(cyclopentadienyl)trimethoxohafnium adsorbed on methyl-terminated amorphous SiO2 with residual OH (2.8 Si-CH3 and 1.4 OH per nm²), a model of SiOCH (1.45 nm² supercell) was studied in rev-vdW-DF2//r2SCAN+rVV10 (remark: not checked against measurements; one patch of a glass that a learned potential made; the slab may have a lower form), where its adsorption energy for molecular (undissociated) adsorption, negative if favorable equals -0.92 eV.
HfCl4 adsorbed on a full inhibitor layer of butylphosphonic acid (bound by BuPO3H2 + OH* → PC4H10O3* + H2O; 4.5 per nm²) on hydroxylated monoclinic ZrO2(-111), with 4.5 bridging OH per nm² (1.33 nm² cell) was studied in HSE06-D3(BJ)//r2SCAN+rVV10 (remark: not checked against measurements; includes a rearrangement of the surface; the reference layer relaxed to a lower form), where its adsorption energy for molecular (undissociated) adsorption, negative if favorable equals -1.42 eV.
Within r2SCAN+rVV10, tetrakis(dimethylamido)hafnium adsorbed on a full inhibitor layer of 2,2,6,6-tetramethyl-3,5-heptanedione (enol) (bound by Hthd → C11H19O2* + ½ H2; 1.3 per nm²) on bare Cu(111) (1.48 nm² cell) (remark: not checked against measurements; the inhibitors move aside, over an unknown barrier) is found to have an adsorption energy for molecular (undissociated) adsorption, negative if favorable of -1.02 eV.
Bis(tert-butylimido)bis(dimethylamido)molybdenum adsorbed on a full inhibitor layer of butylphosphonic acid (bound by BuPO3H2 + OH* → PC4H10O3* + H2O; 5.4 per nm²), less one molecule per cell, on non-crystalline Al2O3 with 7.2 surface OH groups per square nanometer (1.11 nm² supercell) was studied in optB88-vdW//r2SCAN+rVV10 (remark: not checked against measurements; crowded by its periodic images; one patch of a glass that a learned potential made; the reference layer relaxed to a lower form; the slab has a lower form), where its adsorption energy for molecular (undissociated) adsorption, negative if favorable equals -1.28 eV.
MoOF4 adsorbed on a full inhibitor layer of acetylacetone (enol) (bound by Hacac → C5H7O2* + ½ H2; 2.7 per nm²) on bare tungsten(110) (1.48 nm² supercell) was studied in rev-vdW-DF2//r2SCAN+rVV10 (remark: not checked against measurements; the adsorbed precursor is ionized, so this holds only at about one per cell), where its adsorption energy for molecular (undissociated) adsorption, negative if favorable equals -0.92 eV.
Within r2SCAN+rVV10, MoCl5 adsorbed on a full inhibitor layer of isopropanol (bound by iPrOH → C3H7O* + ½ H2; 3.9 per nm²) on bare Mo(110) (1.54 nm² cell) (remark: not checked against measurements; the inhibitors move aside, over an unknown barrier) is found to have an adsorption energy for molecular (undissociated) adsorption, negative if favorable of -4.96 eV.
Within r2SCAN+rVV10, dicarbonyl(cyclopentadienyl)(ethyl)ruthenium adsorbed on a full inhibitor layer of bis(dimethylamino)dimethylsilane (bound by SiMe2(NMe2)2 → SiC6H17N2* + ½ H2; 1.9 per nm²) on bare ruthenium(0001) (1.57 nm² supercell) (remark: not checked against measurements) is found to have an adsorption energy for molecular (undissociated) adsorption, negative if favorable of -0.66 eV.
Within r2SCAN+rVV10, HfCl4 adsorbed on a full inhibitor layer of trimethoxy(propyl)silane (bound by Si(nPr)(OMe)3 + H* → SiC5H13O2* + CH4O; 2.0 per nm²), less one molecule per cell, on amorphous TiO2 with 4.1 OH per nm² (1.46 nm² cell) (remark: not checked against measurements; one patch of a glass that a learned potential made) is found to have an adsorption energy for molecular (undissociated) adsorption, negative if favorable of -1.82 eV.
MoCl5 adsorbed on a full inhibitor layer of (dimethylamino)trimethylsilane (bound by SiMe3(NMe2) + H* → SiC3H9* + C2H7N; 2.7 per nm²), less one molecule per cell, on amorphous WO3 with an OH density of 4.1 nm⁻², as a model of native W oxide (1.46 nm² supercell) was studied in rev-vdW-DF2//r2SCAN+rVV10 (remark: not checked against measurements; one patch of a glass that a learned potential made), where its adsorption energy for molecular (undissociated) adsorption, negative if favorable equals -0.71 eV.
Aniline adsorbed on GaN(0001) with 75% of the surface Ga atoms bearing OH and 25% bearing H2O (1.05 nm² supercell) was studied in rev-vdW-DF2//r2SCAN+rVV10 (remark: not checked against measurements; the polar slab has an unscreened field; the slab has a lower form), where its adsorption energy for molecular (undissociated) adsorption, negative if favorable equals -0.67 eV.
H2 adsorbed on a full inhibitor layer of HCOOH (bound by HCOOH + NH2* → CHO2* + NH3; 4.3 per nm²) on amorphous Si3N4 with 4.3 NH2 and 4.3 NH per nm² (1.16 nm² cell) was studied in rev-vdW-DF2//r2SCAN+rVV10 (remark: r2SCAN+rVV10 missed its lab check on layers' densities and losses; one patch of a glass that a learned potential made; the slab has a lower form), where its adsorption energy for molecular (undissociated) adsorption, negative if favorable equals -0.10 eV.
MoCl5 adsorbed on a full inhibitor layer of (dimethylamino)trimethylsilane (bound by SiMe3(NMe2) + H* → SiC3H9* + C2H7N; 2.5 per nm²) on a-Si2N2O with NH2, OH and NH surface densities of 1.7, 3.4 and 3.4 nm⁻² (1.18 nm² supercell) was studied in optB88-vdW//r2SCAN+rVV10 (remark: not checked against measurements; one patch of a glass that a learned potential made; the slab has a lower form), where its adsorption energy for molecular (undissociated) adsorption, negative if favorable equals -0.75 eV.